Computed values

[LDA] Ti3O5 (Cmcm), (001) surface, 14.6 Å film: mean NN distance = 1.884 Å, slab thickness d between the centres of the outermost atoms = 13.37 Å, minimum nearest-neighbour distance = 1.759 Å
[RPBE] Al, thin (10-10)-oriented layer, about 7 Å thick: electron work function = 3.92 eV
[PBEsol] Li8SiGeO8 (Amm2): ΔEf = -2.24 eV per atom
[WC] SnSi2Ge3 (11-20) surface (P3m1), 8.1 Å film, hydrogen-capped (remark: doubtful: it includes the strain energy of another functional's geometry): E_surf with the bulk solid and H2 molecules as reference states = 0.126 J/m2
[PBE0] YSc2N3 (C2/m), (010) surface, 9.9 Å film: electron affinity = 1.43 eV
[LDA] hexagonal BaTiO3 (P63/mmc), neutral Ti interstitial, 30-atom cell (remark: doubtful: the moment doesn't fit the electron count, so bands are partly filled on this k-mesh): total spin moment ms of the cell = 1.257 Bohr magnetons, maximum site-projected spin moment = 0.611 Bohr magnetons
[r2SCAN] In3PAs2 (Pmm2), selenium substituting for phosphorus (SeP), 1 in 4 (remark: doubtful): ΔE_sub = 0.04 eV
[PBEsol] TiAu2, (001) film, about 13 Å thick, with Ag for the outermost Au: electronic density of states near the Fermi level (within about 0.2 eV) = 1.056 states/eV per atom, maximum site-projected spin moment = 0.552 Bohr magnetons
[rigid-ion Morse (force field)] SrNiO2 (001) surface (Cmcm), 3.7 Å film: E_surf = 1.01 J/m2
[PET-OMAD-S (machine-learned potential)] W2MoGe2Si4 (Fmm2): G_Hill = 154.6 GPa, Hill-averaged Young's modulus = 369.1 GPa, isotropic Poisson ratio (VRH) = 0.193, polycrystalline longitudinal elastic wave velocity vl = 6.508 km s⁻¹, isotropic aggregate VS = 4.012 km s⁻¹, Debye temperature from elastic wave velocities = 548.7 K
[LDA] rock-salt ScAs (Fm-3m), neutral fluorine at an interstitial site (F_i), 32-atom cell, As-rich (remark: doubtful: it includes the strain energy of another functional's geometry): formation enthalpy = -2.05 eV
[PBE] diamond cubic Si (001) surface, 9.6 Å film, hydrogen-capped: z_max − z_min of the non-H nuclei in the slab = 8.151 Å, minimum pair distance r_min (H atoms omitted) = 2.356 Å